First-principles data

When monoclinic Ca2O2Cl3 (C2/m) (-3% uniaxial strain along [100]) is calculated with HSE06, the electronic DOS in a window of about ±0.2 eV centered on the Fermi energy is 0.309 states/eV per atom. When monoclinic ordered W0.5Mo0.5Ge2 (C2/m) is calculated with r2SCAN, the electronic DOS in a window of about ±0.2 eV centered on the Fermi energy is 0.182 states/eV per atom, the unscreened plasma energy averaged over polarisation directions is 2.481 eV and the bulk resistivity × MFP, directional mean is 47.96 10⁻¹⁶ Ω m². We ran PBEsol on TiFe2Co2Au (Imm2) (-1% biaxial strain in the (001) plane) (remark: doubtful) and found that its electronic DOS in a window of about ±0.2 eV centered on the Fermi energy is 0.817 states/eV per atom, its spin polarisation near the Fermi level is -37.78 %, its maximum local spin moment is 2.094 Bohr magnetons, its E_strain is 2.666 meV per atom and its average in-plane normal stress (+ tensile, − compressive) is -3.453 GPa. We ran PBEsol on tetragonal Ta2Rh2In (I4/mmm) and found that its electronic DOS in a window of about ±0.2 eV centered on the Fermi energy is 0.780 states/eV per atom, its isotropic shear modulus μ (Hill approximation) is 41.54 GPa, its VRH Young's modulus is 115.9 GPa, its elastic stiffness coefficient c11 is 225.2 GPa, its elastic stiffness coefficient c12 is 194.0 GPa and its elastic stiffness coefficient c13 is 172.1 GPa. We ran r2SCAN on monoclinic Na2TiCrS4 (P2/m) (remark: doubtful: the cells may be in different spin or electronic states, so their differences needn't come from the stated change) and found that its electronic DOS in a window of about ±0.2 eV centered on the Fermi energy is 0.309 states/eV per atom. When AuGaSSe (Cm) is calculated with r²SCAN+D3(BJ), the electronic DOS in a window of about ±0.2 eV centered on the Fermi energy is 0.179 states/eV per atom. We ran optB86b-vdW on Fe2P-type Pd2Si and found that its electronic DOS in a window of about ±0.2 eV centered on the Fermi energy is 0.205 states/eV per atom. When tetragonal CuNiP (P4/nmm) is calculated with PBEsol, the electronic DOS in a window of about ±0.2 eV centered on the Fermi energy is 0.632 states/eV per atom, the isotropic shear modulus μ (Hill approximation) is 25.54 GPa, the VRH Young's modulus is 72.95 GPa, the elastic stiffness coefficient c11 is 229.3 GPa, the elastic stiffness coefficient c12 is 113.0 GPa and the elastic stiffness coefficient c13 is 136.7 GPa. We ran r2SCAN on tetragonal La2AsTe (P4/mmm) (on the lattice of La2AsSe) and found that its electronic DOS in a window of about ±0.2 eV centered on the Fermi energy is 0.360 states/eV per atom and its Fermi-surface average of vF is 7.286 10⁵ m/s. We ran LDA on alpha-TiPd (+1.12% shear strain between [001] and [100]) and found that its electronic DOS in a window of about ±0.2 eV centered on the Fermi energy is 1.195 states/eV per atom and its Fermi-surface average of vF is 2.910 10⁵ m/s. When orthorhombic Cu2GeS2Se (Imm2) (-0.5% biaxial strain in the (001) plane) is calculated with PBEsol, the electronic DOS in a window of about ±0.2 eV centered on the Fermi energy is 0.061 states/eV per atom, the E_strain is 0.279 meV per atom and the average in-plane normal stress (+ tensile, − compressive) is -0.479 GPa. We ran PBEsol on orthorhombic MoCuAl (Imma) and found that its electronic DOS in a window of about ±0.2 eV centered on the Fermi energy is 0.462 states/eV per atom, its isotropic shear modulus μ (Hill approximation) is 113.9 GPa, its VRH Young's modulus is 286.4 GPa, its unscreened plasma energy averaged over polarisation directions is 3.306 eV, its bulk resistivity × MFP, directional mean is 17.41 10⁻¹⁶ Ω m² and its Poisson's ratio (Hill) is 0.258. We ran WC on tetragonal CaAgZnSi2 (I-4m2) (+3% biaxial strain in the (001) plane, other dimensions held) and found that its electronic DOS in a window of about ±0.2 eV centered on the Fermi energy is 0.227 states/eV per atom. When tetragonal PdNi2Al (P4/mmm) (-0.5% uniaxial strain along [001]) is calculated with HSE06, the electronic DOS in a window of about ±0.2 eV centered on the Fermi energy is 0.235 states/eV per atom, the spin polarisation near the Fermi level is 6.04 %, the maximum local spin moment is 0.770 Bohr magnetons, the E_strain is 0.161 meV per atom and the uniaxial stress σ (positive in tension) is -0.867 GPa. We ran HSE06 on cubic FeCo2Ga (Fm-3m) (-1.5% uniaxial strain along [111]) and found that its electronic DOS in a window of about ±0.2 eV centered on the Fermi energy is 0.719 states/eV per atom, its spin polarisation near the Fermi level is -64.87 %, its maximum local spin moment is 3.225 Bohr magnetons, its E_strain is 1.900 meV per atom and its uniaxial stress σ (positive in tension) is -2.103 GPa. We ran PBEsol on Mo2Pt3Ni (P-6m2) and found that its electronic DOS in a window of about ±0.2 eV centered on the Fermi energy is 1.018 states/eV per atom, its isotropic shear modulus μ (Hill approximation) is 79.42 GPa, its VRH Young's modulus is 217.3 GPa, its elastic stiffness coefficient c11 is 363.4 GPa, its elastic stiffness coefficient c12 is 265.6 GPa and its elastic stiffness coefficient c13 is 184.2 GPa.